Crystal & Space group & Theory & Remark & Result & lab value \\
\hline
sodium cyanate & R3m & HSE06+D3 & - & magnetic moment per atom 0.00 Bohr magnetons per atom & - \\
VIn3O6 & Ia-3 & r2SCAN+U & without LO-TO splitting & highest optical phonon frequency at Γ 631 cm⁻¹ & - \\
cadmium selenide & P6_3mc & HSE & - & ΔH_f -0.76 eV per atom & CdSe (α, P63mc): formation enthalpy = -142.6 kJ/mol (298.15 K, Knudsen/torsion effusion) \\
Ta2Ti3C4(01-12) surface & P-3m1 & r²SCAN & - & E_surf 2.58 J/m^2 & - \\